Calculated properties

Formula & Symmetry & Case & Functional & Remark & Result \\
\hline
β-Si3N4 & - & substitutional osmium impurity at the silicon site, μ_tot(q = +2) = 2 μB, μ_tot(q = +1) = 1 μB & HSE06 & the spin is unsure; such values missed their lab check & reorganization energy in charge state +2, from the optimized geometry of charge state +1 0.53 eV; electron–phonon coupling strength (Huang–Rhys factor) in charge state +2, from the geometry of charge state +1 6.9; accepting-mode phonon energy ħΩ for charge state +2, along the +2/+1 configuration coordinate 62 meV; reorganization energy in charge state +1, from the optimized geometry of charge state +2 0.55 eV; electron–phonon coupling strength (Huang–Rhys factor) in charge state +1, from the geometry of charge state +2 7.0; accepting-mode phonon energy ħΩ for charge state +1, along the +2/+1 configuration coordinate 64 meV \\
IrH(PF3)2* → Ir(PF3)2* + H* step on the Si-terminated IrSi(011) slab (axes b < a < c) & - & - & RPBE//rev-vdW-DF2 & this method puts whole depositions too far uphill & energy change of the surface reaction, each species adsorbed on its own 0.20 eV \\
(110) bcc Mo/(111) fcc Cu junction incorporating 7.8 interfacial Cl atoms per nm² of contact area & - & bottom-to-top order, 11:14 surface-cell match, maximum strain 1.7%, 4° twist between close-packed rows of successive crystals & LAK + Landauer transport & the same calculation in r2SCAN missed its lab check on sharp joins of pure metals; an idealized interface & area-specific resistance 2.11 fΩ m²; 1 − T̄ for electrons incident from the lower Mo (T̄ = mean transmission probability) 69.8 %; average probability that an electron coming from the upper Cu is reflected 70.2 %; ballistic Landauer conductance per unit area 0.3322 ×10¹⁵ S/m² \\
α-quartz SiO2 & P3221 & N on O's site next to N on O's site, charge -1, spin 1/2, about C1 symmetry, nucleus: Si with 1 N at 1.63 Å and 3 O at 1.64 to 1.65 Å, 3.56 Å from the atom with the most spin & PBEsol on HSE06 geometries & HSE06, which gave the structure, may spread the hole too far; the isotropic part lacks core polarization & ²⁹Si isotropic hf coupling (A_xx + A_yy + A_zz)/3 11.2 MHz; ²⁹Si anisotropic hyperfine parameter b (with A∥ = a + 2b) -2.31 MHz \\